Computed values

1. short-circuited metal-ferroelectric-metal capacitor of P4mm PbTiO3(001) with VO2-terminated SrVO3(001) as the metal, PbO-terminated film of 17 cation planes, cubic perovskite SrVO3 electrodes coherently strained to the film, sharp interfaces, monodomain: r2SCAN+rVV10 (remark: not checked against measurements) strain normal to the interface at the film's mid-thickness, taking bulk with the same in-plane lattice as zero -2.1 %, mean cation–anion relative polar displacement along the plane normal in the bulk 0.41 Å
2. a shorted capacitor of wurtzite Zn0.67Mg0.33O (0001) between Ta-ended TaN(111) electrodes, 8 cation planes thick, ordered alloy with zigzag chains of the rarer cation, rock-salt TaN strained to fit the film, single domain: r2SCAN+rVV10 (remark: not checked against measurements; an interface reacted) strain normal to the interface at the film's mid-thickness, taking bulk with the same in-plane lattice as zero -0.1 %
3. wurtzite GaN(0001) film sandwiched between N-terminated ZrN(111) electrodes under short-circuit conditions, tFE = 8 cation layers, ZrN (rock salt) strained to the FE, abrupt interfaces, single domain: r2SCAN+rVV10 (remark: not checked against measurements) strain normal to the interface at the film's mid-thickness, taking bulk with the same in-plane lattice as zero -0.1 %, mean cation–anion relative polar displacement along the plane normal in the bulk 0.64 Å
4. tetragonal P4mm KNbO3(001) ferroelectric capacitor with Ag(001) electrodes under short-circuit boundary conditions, 17 cation planes thick, ending in KO, fcc Ag strained to fit the film, abrupt single-domain model: r2SCAN+rVV10 (remark: not checked against measurements) strain normal to the interface at the film's mid-thickness, taking bulk with the same in-plane lattice as zero -1.3 %, mean cation–anion relative polar displacement along the plane normal in the bulk 0.14 Å
5. tetragonal P4mm KNbO3(001) ferroelectric capacitor with Rh(001) electrodes under short-circuit boundary conditions, 17 cation planes thick, ending in NbO2, fcc Rh strained to fit the film, abrupt single-domain model: r2SCAN+rVV10 (remark: not checked against measurements) strain normal to the interface at the film's mid-thickness, taking bulk with the same in-plane lattice as zero -0.8 %, mean cation–anion relative polar displacement along the plane normal in the bulk 0.14 Å
6. a shorted capacitor of wurtzite AlN (0001) between SrO-ended SrIrO3(001) electrodes, 8 cation planes thick, cubic perovskite SrIrO3 strained to fit the film, abrupt single-domain model: r2SCAN+rVV10 (remark: not checked against measurements; an electrode reconstructed) strain normal to the interface at the film's mid-thickness, taking bulk with the same in-plane lattice as zero -0.8 %
7. short-circuited metal-ferroelectric-metal capacitor of P4mm BaTiO3(001) with SrO-terminated SrRuO3(001) as the metal, thickness 17 cation planes, terminated by TiO2, in-plane biaxial strain -2.2%, SrRuO3 in the cubic perovskite structure strained to match the ferroelectric, abrupt junctions, single-domain state: r2SCAN+rVV10 (remark: not checked against measurements) strain normal to the interface at the film's mid-thickness, taking bulk with the same in-plane lattice as zero -1.2 %, mean cation–anion relative polar displacement along the plane normal in the bulk 0.20 Å
8. tetragonal P4mm KNbO3(001) ferroelectric capacitor with Al(001) electrodes under short-circuit boundary conditions, 16 cation planes thick, ending in NbO2 below and KO above, fcc Al strained to fit the film, abrupt single-domain model, polarized away from the top interface: r2SCAN+rVV10 (remark: not checked against measurements; an electrode reconstructed) strain normal to the interface at the film's mid-thickness, taking bulk with the same in-plane lattice as zero -0.7 %
9. short-circuited metal-ferroelectric-metal capacitor of P4mm PbTiO3(001) with SrO-terminated SrRuO3(001) as the metal, 17 cation planes thick, ending in TiO2, cubic perovskite SrRuO3 strained to fit the film, abrupt single-domain model, with Zr in place of all the outermost cations at its top interface, polarized away from the top interface: r2SCAN+rVV10 (remark: not checked against measurements) strain normal to the interface at the film's mid-thickness, taking bulk with the same in-plane lattice as zero -2.6 %, mean cation–anion relative polar displacement along the plane normal in the bulk 0.41 Å
10. wurtzite GaN(0001) film sandwiched between C-terminated TiC(111) electrodes under short-circuit conditions, 8 cation planes across the film, misfit taken up by straining the rock-salt TiC, single-domain configuration: r2SCAN+rVV10 (remark: not checked against measurements; an interface reacted) strain normal to the interface at the film's mid-thickness, taking bulk with the same in-plane lattice as zero 0.1 %
11. short-circuited metal-ferroelectric-metal capacitor of P4mm PbZr0.5Ti0.5O3(001) with MoO2-terminated SrMoO3(001) as the metal, 17 cation planes thick, ending in PbO, ordered alloy, cubic perovskite SrMoO3 strained to fit the film, abrupt single-domain model: r2SCAN+rVV10 (remark: not checked against measurements) strain normal to the interface at the film's mid-thickness, taking bulk with the same in-plane lattice as zero -0.7 %, mean cation–anion relative polar displacement along the plane normal in the bulk 0.42 Å
12. tetragonal P4mm BaTiO3(001) ferroelectric capacitor with Cr(001) electrodes under short-circuit boundary conditions, 17 cation layers, TiO2-terminated, bcc Cr strained to match the film, abrupt interfaces, single domain: r2SCAN+rVV10 (remark: not checked against measurements) strain normal to the interface at the film's mid-thickness, taking bulk with the same in-plane lattice as zero -0.8 %, mean cation–anion relative polar displacement along the plane normal in the bulk 0.14 Å
13. FE BaTiO3 (tetragonal, P4mm, (001) orientation) between the Ni-terminated faces of two NiAl(001) electrodes shorted together, 16 cation planes thick, ending in TiO2 below and BaO above, CsCl-type NiAl strained to fit the film, abrupt single-domain model, polarized toward the top interface: r2SCAN+rVV10 (remark: not checked against measurements) strain normal to the interface at the film's mid-thickness, taking bulk with the same in-plane lattice as zero 0.0 %, mean cation–anion relative polar displacement along the plane normal in the bulk 0.14 Å
14. a shorted capacitor of tetragonal (P4mm) BaTiO3 (001) between TiC(001) electrodes, 17 cation planes thick, ending in TiO2, rock-salt TiC strained to fit the film, abrupt single-domain model: r2SCAN+rVV10 (remark: not checked against measurements; the electrode is strained by up to 8.2%) strain normal to the interface at the film's mid-thickness, taking bulk with the same in-plane lattice as zero -1.0 %
15. tetragonal P4mm BaTiO3(001) ferroelectric capacitor with Ag(001) electrodes under short-circuit boundary conditions, 16 cation planes thick, ending in TiO2 below and BaO above, fcc Ag strained to fit the film, abrupt single-domain model, polarized toward the top interface: r2SCAN+rVV10 (remark: not checked against measurements) strain normal to the interface at the film's mid-thickness, taking bulk with the same in-plane lattice as zero 0.0 %, mean cation–anion relative polar displacement along the plane normal in the bulk 0.14 Å
16. wurtzite ZnO(0001) film sandwiched between Ta-terminated TaN(111) electrodes under short-circuit conditions, 8 cation planes across the film, misfit taken up by straining the rock-salt TaN, single-domain configuration: r2SCAN+rVV10 (remark: not checked against measurements; an interface reacted) strain normal to the interface at the film's mid-thickness, taking bulk with the same in-plane lattice as zero -0.1 %